Computed values

ωB97X-D3(BJ) run on the transition state of the gas-phase reaction HfCp2Cl2 + Si(OH)2(OSiH3)2 → Hf(OSi(OH)(OSiH3)2)CpCl2 + CpH, singlet path; second reactant: a molecular model of a geminal silanol; surface modeled: silica finished: H···C separation in the nascent bond = 1.37 Å, Mayer bond order of the incipient H···C bond = 0.51
ωB97X-D3(BJ) run on gaseous Ru(CO)4(NMe3)⁺, doublet, cation of: tetracarbonyl(trimethylamine)ruthenium finished: shortest center-to-ligand Ru-C distance = 1.934 Å, maximum Ru–C distance (central atom to ligand) = 1.986 Å, R_Ru–N = 2.197 Å, smallest angle subtended at ruthenium by two bonded carbon atoms = 88 deg, maximum C-Ru-C angle = 167 deg, smallest ∠(C–Ru–N) = 91 deg
r2SCAN+rVV10 run on Co(CO)3(NO) on the bare molybdenum (110) surface, non-dissociative adsorption, θ = 0.89 nm⁻² finished: net QTAIM charge of the adsorbate = -3.31 e, Φ(with adsorbate) − Φ(without adsorbate) = 0.49 eV
HSE06 on r2SCAN geometries run on amorphous InGaZnO4 (cooled at 270 K/ps), O atom (bonded to 2 In, 1 Ga and 1 Zn; to 1 In, 1 Ga and 1 Zn without the defect; 2.81 Å from the defect) at interstitial H (charge -1; as H on metal; nearest metals In at 1.8 Å, In at 2.8 Å, Zn at 3.1 Å, Ga at 3.1 Å and Zn at 3.3 Å) (remark: such values missed their lab check; a learned potential made the glass; usually not the lowest form at this charge) finished: NQCC C_Q for ¹⁷O = 2.49 MHz
ωB97X-D3(BJ) run on gaseous GaF2⁺, singlet, cation of: gallium difluoride finished: center–ligand internuclear distance R(Ga–F) = 1.665 Å, F–Ga–F angle = 180 deg
rev-vdW-DF2 run on antiparallel stack of one upper ZrS2 layer and one lower GaSe layer with the AbbA BaC stacking pattern, sites labeled bottom to top, uppercase for anions and lowercase for cations, strained to the same lattice parameter (remark: not checked against measurements; sensitive to the choice of valence shells) finished: vdW gap d_vdW (atomic plane to atomic plane) = 3.141 Å
r2SCAN run on non-crystalline In–Ga–Zn oxide with [In]:[Ga]:[Zn] = 1:3:2, O atom (bonded to 1 In and 2 Ga at 1.84 to 2.14 Å), sample 7, generated by quenching, no defect introduced (remark: such values missed their lab check; a learned potential made the glass) finished: NQCC C_Q for ¹⁷O = 5.00 MHz, electric field gradient asymmetry parameter = 0.30
r2SCAN with spin–orbit coupling run on cubic Laves phase Al2La (space group Fd-3m) (remark: not checked against measurements) finished: squared free-carrier (Drude) plasma energy = 14.1 eV²
rev-vdW-DF2//r2SCAN+rVV10 run on fluorinated monoclinic ZrO2(-111), with 18.0 F per nm², reaction Zr* + F* + HNMe2(g) → Zr(NMe2)* + HF(g) at a top Zr atom (originally bonded to already come out onto the surface, 6.4 Å from its site, and has 6 F), in a rebuilt form of the surface, 1.33 nm² cell (remark: not checked against measurements; includes a rearrangement of the surface; the surface has many rebuilt forms, and lower ones may exist; the surface is metastable, as it has a lower form) finished: ligand uptake energy (negative = exothermic) = 0.82 eV
B2GP-PLYP-D3(BJ)//ωB97X-D3(BJ) run on gas-phase electron-impact dissociative ionization e + Pt(CO)2(OH2) → Pt(CO)(OH2)⁺ + CO + 2e (remark: not checked against measurements) finished: thermodynamic threshold (T = 0 K) = 9.28 eV
transition-state theory on r2SCAN+rVV10 run on otherwise H-covered Si(001) with a (2×1) reconstruction, reaction Si3H8(g) → SiH(SiH3)2* + H* (dissociative adsorption) at the two atoms of one dimer (bare Ge and bare Ge), lateral cell area of 2.36 nm² (remark: this method missed its lab check on barriers) finished: log10(rate/s⁻¹) per free site from the gas at 1 Torr, 400 °C = 1.0, log10(rate/s⁻¹) per free site from the gas at 1 Torr, 600 °C = 1.0, log10(rate/s⁻¹) per free site from the gas at 1 Torr, 800 °C = 1.0, log10(rate/s⁻¹) per free site from the gas at 1 Torr, 1000 °C = 1.1, log10 k (s⁻¹) for barrier crossing from the adsorbed state, 400 °C = 9.0, log10 k (s⁻¹) for barrier crossing from the adsorbed state, 600 °C = 9.7
PBEsol on r2SCAN+rVV10 geometries run on free-standing HfO2 slab (parent phase: cubic Fm-3m, orientation: (111), cation layers: 8), bare slab, symmetry preserved (remark: not checked against measurements) finished: parent-crystal ΔE vs. bulk monoclinic (P21/c) = 203.4 meV per cation